Computed values

Si(001)-2×1 with adsorbed H on all spectator sites, band of the umbrella of SiH3 bonded to Ge (one mode per cell) at the reacting site after the step SiH3CH3(g) → SiH3* + CH3* (at the two atoms of one dimer (bare Si and bare Ge)), cell covering 2.4 square nanometres by rev-vdW-DF2 (remark: the product may have lower forms) → harmonic wavenumber 826 cm-1
gas-phase dissociation NbEtCl4 → NbEtCl3 + Cl by CCSD(T)//ωB97X-D3(BJ) (remark: not checked against measurements; some of this molecule's thresholds have a large triples correction) → 0 K bond dissociation energy 3.21 eV
aqueous HF-assisted peracetic acid oxidation of the Si-Si bond of SiH(OH)2-SiH3, a cluster model for silicon, multi-step oxidation pathway, 3 extra explicit waters, 1 mol L⁻¹ pre-associated etchant by ωB97M-V/SMD//B3LYP-D4 (remark: this method missed its lab check; in ωB97M-V/SMD it lies below a neighboring minimum, so is no barrier from that side) → G_rel of the Si–O bond-forming, H-transfer transition state TS1 (25 °C, zero at separated reactants) 62.0 kJ mol⁻¹, TS2 free energy referenced to the free reactants (H-transfer step, T = 25 °C) 60.5 kJ mol⁻¹
zinc-blende GaAs, Si_As–Zn_Ga, charge -1, spin 1/2, about C3v symmetry, nucleus: Ga with 4 As at 2.45 to 2.46 Å, 6.18 Å from the atom with the most spin, mean of 3 alike by DD-PBE0 on HSE06 geometries (remark: the isotropic part lacks core polarization) → ⁶⁹Ga isotropic hyperfine coupling 25.8 MHz, Ga-69 dipolar hyperfine constant A_dip (A∥ = A_iso + 2A_dip) 5.20 MHz
indium zinc oxide (amorphous, 1 In per 5 Zn), O atom (bonded to 1 In and 2 Zn; to 1 In and 3 Zn without the defect; 2.73 Å from the defect) at an O vacancy holding two H (charge 0; as two H on metals; the missing O was bonded to 4 Zn; nearest metals Zn at 1.7 Å, Zn at 2.0 Å, Zn at 2.1 Å, Zn at 2.6 Å and In at 3.1 Å) by HSE06 on r²SCAN geometries (remark: such values missed their lab check; a learned potential made the glass) → ¹⁷O NMR quadrupolar coupling parameter C_Q 4.98 MHz
amorphous-phase Y2O3, one He atom, at one cell's bottleneck, in a ring of 3 Y and 3 O atoms, centred 1.92 Å from the nearest atom of the undisturbed glass, closest contact He to O 2.08 Å by r²SCAN+rVV10 (remark: a learned potential made the glass; bonds of the glass change) → length of the jump through the saddle point 3.0 Å, greatest start-to-end displacement of an atom of the glass matrix in the activated hop 1.0 Å, diffusion barrier of that individual hop from its less stable site, with coarser settings 0.14 eV, hopping barrier for that one jump from its deeper minimum, using coarser settings 0.72 eV
TiB2 (P6/mmm), dissolved Nb, rich limits set by the pure elements or spontaneous vacancies, ignoring other compounds by PBEsol on r²SCAN geometries (remark: the same calculation in r2SCAN missed its lab check; may not be converged with the cell's size; this route is in doubt) → equilibrium Ea for Ti-vacancy-assisted diffusion from the ground-state site, Ti-rich 12.82 eV, equilibrium activation energy Q for diffusion via Ti vacancies in the B-rich limit, measured from its lowest-energy site 9.43 eV
the first intermediate in the aqueous cleavage of the Zr-O bond of Zr(OSiH3)2(OH)-OSiH3 (a cluster model of a silicate of Zr) by H3PO4, 3 further explicit waters, etchant at 1 mol/L, a path on which the metal first binds the new group; at this point: with the bond whole and a new group other than water on the metal by ωB97M-V/SMD//B3LYP-D4 → bond order (Wiberg) of the Zr–O linkage to the departing fragment 0.66, IAO-derived charge of the zirconium center 1.73 e, IAO-derived partial atomic charge on the O being displaced -0.94 e
Si–N bond cleavage by aqueous HF2⁻ in the silicon nitride cluster model SiF3-N(SiH3)2, no further explicit waters, etchant at 1 mol/L, associative path by ωB97M-V/C-PCM//B3LYP-D4 (remark: this method missed its lab check; the change with temperature is unreliable; with so few waters the barrier may be far off; ωB97M-V's Si-N barriers are far below those from measured etch rates) → log10 of the pseudo-first-order Eyring rate constant per bond in s⁻¹ at 80 °C and 1 mol/L etchant 4.6
α-cristobalite SiO2(101) with 4.9 single silanols per nm², reaction OH* + tBuOH → OtBu* + H2O (surface group's replacement), 1.63 nm² cell by HSE06-D3(BJ)//r²SCAN+rVV10 with a CCSD(T) cluster correction (remark: not checked against measurements) → binding energy of the reactant to the surface (negative if bound) -0.94 eV, ΔE from infinitely separated reactants to infinitely separated products -0.19 eV, pre-desorption reaction energy E_rxn (vs. separated reactants) -0.80 eV, desorption energy of the gas-phase product 0.61 eV
B on Si's site with added H near the interface of pseudomorphic Si0.75Ge0.25 on Si(001), 0.7 Å from interface 1 on the Si side by HSE06 hybrid DFT (remark: one site in one model; shallow levels aren't counted) → defect charge q stable over the whole Si0.75Ge0.25 bandgap 0.00 e
Cd1 Se1 (P63mc, no. 186), He interstitial at the (0001) I2 stacking fault, in the q = 0 charge state by r²SCAN (VASP) → Bader charge of He at the lowest-energy site in the fault -0.1 e, closest helium–cadmium contact at the energetically preferred site inside the fault 2.722 Å, QTAIM charge of He at a site remote from the fault 0.0 e, smallest helium–cadmium separation well away from the fault 2.832 Å, relaxation volume at a bulk-like site far from the fault plane 2.3 Å3
MoP (P-6m2), F migration by the interstitial mechanism by r²SCAN+rVV10 on rescaled r²SCAN geometries (remark: not checked against measurements) → classical energy barrier to three-dimensional migration (no ZPE) 2.66 eV, 3D diffusion barrier with r2SCAN zero-point correction 2.63 eV
(001) surface of CuCl2, reaction Cu* + 2 Cl* + Hdmae(g) → Cu vacancy + CuCl(dmae)(g) + HCl(g) (dmae = 2-dimethylaminoethoxide) at a top Cu atom (originally bonded to 4 Cl), simulation cell with a 1.67 nm² cross-section parallel to the surface by rev-vdW-DF2//r²SCAN+rVV10 (remark: r2SCAN+rVV10 missed its lab check on which materials etch; a lower magnetic state may exist; its electronic state is in doubt) → net reaction energy per atom removed 2.65 eV
bare a-Al2O3, ligand transfer O* + MoF6 → O-MoF5* + F*, which hands F to a top Al atom (originally bonded to 3 O), simulation cell with a 1.11 nm² cross-section parallel to the surface by r²SCAN+rVV10 (remark: not checked against measurements; a higher saddle may lie on the way; one patch of a glass that a learned potential made) → saddle-point energy relative to the separated reactants -2.47 eV, Ea,rev 0.10 eV
the reaction Ir(EtCp)(CO)2* → Ir(cyclo[C(CHCH3)CHCHCHCH])(CO)2* + H* on Ir(111) precovered with 5.6 CO per nm², 1.61 nm² cell by rev-vdW-DF2 → length of the breaking C-H bond in the transition state 1.62 Å, magnitude of the imaginary vibrational wavenumber at the saddle point, slab kept rigid 608 cm-1, net Bader charge on the adsorbate in the activated complex -0.05 e, ΔE_ZPE‡ for the forward reaction -0.22 eV
vacancy-compensated Y-doped Pca2₁ Hf0.5Zr0.5O2, Y on 12.5% of cation sites and vacancies on 3.12% of O sites, epitaxial constraint: polar phase (001), biaxial strain +2%, orientation of lowest energy for this phase, 1 SQS, Hf14Zr14Y4O62 by HSE06 on r²SCAN+rVV10 geometries (remark: not checked against measurements) → energy above the polar Pca2_1 film -14.3 meV per formula unit
bare TiN(100) surface, one impact of a neutral 5 eV F atom, 0° incidence (along the surface normal), flight line 1.08 Å from N at the top and 1.12 Å from Ti 0.2 Å beneath the top, slab temperature 0 K, depth = distance below the highest host atom, negative if above by r²SCAN molecular dynamics (remark: the total energy wasn't well conserved; one trajectory, not a mean) → potential energy gain after 50.8 fs -0.64 eV, potential energy gain after 62 fs -0.69 eV, potential energy gain after 86.3 fs -1.03 eV, potential energy gain after 122.5 fs -0.07 eV, potential energy gain after 228.9 fs -0.79 eV, potential energy gain after 304.7 fs -1.77 eV
adsorbate-free Cu(111), F atom (bonded to Sn, and to Cu of the surface; one of 3 alike) of intact adsorbed SnF4, adsorbed at an areal density of 1.14/nm² by r²SCAN ΔSCF on r²SCAN+rVV10 geometries (remark: not checked against measurements; partly dissociated, with a bond stretched by over 18%) → F 1s binding energy shift relative to F bonded to Sn in gas-phase SnF4 (work function of the adsorbate-free surface added) -4.42 eV, F 1s BE shift, initial-state part (adsorbate-free surface WF added, reference: F bonded to Sn in gas-phase SnF4) -1.41 eV, F 1s BE shift due to final-state effects, referenced to F bound to Sn in SnF4 vapor (WF of the adsorbate-free surface added to the BE) -3.01 eV
indium gallium oxide (amorphous, 2 In per 1 Ga), O atom (bonded to 4 In; 3.79 Å from the defect) at interstitial H (charge +1; as a hydroxyl; nearest metals In at 2.5 Å, In at 2.6 Å, In at 2.7 Å, In at 2.7 Å and Ga at 3.2 Å) by r2SCAN meta-GGA (remark: such values missed their lab check; a learned potential made the glass) → ¹⁷O NMR quadrupolar coupling parameter C_Q 2.16 MHz, electric field gradient asymmetry parameter 0.51
TiI4 adsorbate on the Al termination of Al3Ti(110) with an existing C2H5 adlayer (5.7 C2H5 nm⁻²), 1.4 nm² of surface per periodic cell by rev-vdW-DF2 (remark: this method missed its lab check on clean surfaces) → adsorption energy ΔE_ads (exothermic negative) -0.48 eV
B2 Nb1 (P6/mmm, no. 191), F diffusing interstitially, highest saddle point along the three-dimensional migration path, F with 2 B in its first coordination shell by r2SCAN meta-GGA (remark: the real crystal is probably full of vacancies, unlike this ideal one; rough, from a coarse k-mesh) → defect relaxation volume 15.9 Å3
monoclinic ZrO2, Ge_Zr–La_Zr, charge -1, atom: Ge with 6 O at 1.83 to 2.04 Å, part of the defect by PBEsol ΔSCF on r²SCAN geometries (remark: such values missed their lab check) → ΔEB(Ge 2p) relative to Ge_Zr (q = 0) -0.24 eV
wurtzite InN, Fe_i center, q = +2, 4 unpaired spins by DFT (PBEsol) (remark: the host's gap nearly or wholly closes in this functional) → on-site spring constant k_min of iron in the most compliant direction 8.1 eV/Å², intermediate principal on-site spring constant k_mid of iron 14.9 eV/Å², maximum principal value of the onsite force-constant tensor Φii of the iron atom 14.9 eV/Å²
Sc segregant at the Al-terminated Cu(111)/α-Al2O3(0001) coincidence interface, 1 solute per 0.72 nm², 13:4 surface unit cell match, twist angle 13.9°, Al2O3 strain -4.2% and -4.2% by RPBE (remark: not checked against measurements; an idealized interface, with no sites tried inside the Al2O3; the cell's two interfaces act on each other across the thin layer) → solute binding energy at the most stable site relative to a substitutional site in bulk Cu, negative if bound -2.67 eV
zinc-blende ZnTe, As_Te center, 1E20 defects/cc, defect charge -1, free-carrier scattering off by PBEsol (partly with r²SCAN force constants) + T-matrix and Boltzmann transport (remark: the same calculation in r2SCAN missed its lab check on dopants that give free carriers; the defect's scattering is probably a little low) → avg. phonon-defect scattering rate (ΔIFC only, f = 0.5 THz) 0.0067 ns⁻¹, avg. phonon-defect scattering rate (ΔIFC only, f = 1 THz) 0.40 ns⁻¹, avg. phonon-defect scattering rate (ΔIFC only, f = 1.5 THz) 7.8 ns⁻¹, avg. phonon-defect scattering rate (ΔIFC only, f = 2 THz) 5.3 ns⁻¹
B2 Zr1 (P6/mmm, no. 191), Os diffusing by the vacancy mechanism, on the Zr sublattice, in a pair with one Zr vacancy by r2SCAN meta-GGA (remark: this method missed its lab check; may not be converged with the cell's size) → extrinsic diffusion activation energy (fixed vacancy concentration) 4.31 eV
the reaction Ni(tmeda)Cl* → NiCl* + tmeda* on Al-terminated Ni2Al3(10-11), tmeda: tetramethylethylenediamine by harmonic transition-state theory on r²SCAN+rVV10//rev-vdW-DF2 (remark: the same calculation in rev-vdW-DF2 missed its lab check on barriers; the saddle is mainly another motion than the bond's breaking) → log10 of the forward rate constant in s⁻¹ at 200 °C 5.8, log10 of the forward rate constant in s⁻¹ at 300 °C 7.1, log10 of the forward rate constant in s⁻¹ at 400 °C 8.0, 300 °C reverse rate constant per site at unit coverages, log10(k/s⁻¹) 9.7
6-atom Mg cluster on the bare, p(2×2)-reconstructed Ge(100) surface with buckled dimers, minimum-energy configuration found, non-reacted with the surface by r²SCAN+rVV10 (remark: this method missed its lab check; an atom lies within the surface; a larger cell may hold a lower, longer shape; rests on an intact structure that is metastable against reacting with the surface; the flat form isn't level) → binding energy per atom relative to isolated adatoms (positive = bound) 0.13 eV, ΔE per atom relative to bulk metal -0.24 eV, average binding energy per atom of the supported cluster, free-atom reference (positive = bound) 2.06 eV, ΔE of fission into supported clusters of size 4 and 2 0.18 eV, ΔE of fission into supported clusters of size 3 and 3 0.25 eV
monoclinic (P21/c) Hf0.5Zr0.5O2 with Ag on 6.25% of the cation sites and compensating vacancies on 4.69% of the O sites, stress-free, one quasi-random Hf15Zr15Ag2O61 cell by r²SCAN+rVV10 (remark: not checked against measurements) → smallest pseudocubic lattice constant 5.120 Å, bpc (apc ≤ bpc ≤ cpc) 5.195 Å, largest pseudocubic lattice parameter 5.303 Å
the gas-phase abstraction Pt(CH3)2(cod) + Br → Pt(CH2)(CH3)(cod) + HBr, cod: 1,5-cyclooctadiene by ωB97X-D3(BJ) → charge on Pt in the first product from Hirshfeld population analysis 0.35 e, Br-H bond length in the second product (bond formed by the reaction) 1.42 Å, Mayer bond order of the new Br-H bond in the second product 0.99, Hirshfeld charge of the bromine atom in the second product -0.10 e
zinc-blende ZnS(110), with one H2S for each top Zn, a third of them split into SH and H, recoil ejection of H2S from the surface, center-of-mass impulse on H2S along the outward normal, with its S atom 0.76 Å below the highest atom and 1 S-Zn bond to the substrate, cell area 1.22 nm², T = 0 K by r²SCAN molecular dynamics (remark: not checked against measurements) → estimated outward translational kinetic energy of emitted H2S far from the surface, given a recoil of 0.8605 eV 0.03 eV, estimated outward translational kinetic energy of emitted H2S far from the surface, given a recoil of 0.9696 eV 0.12 eV, estimated outward translational kinetic energy of emitted H2S far from the surface, given a recoil of 1.616 eV 0.74 eV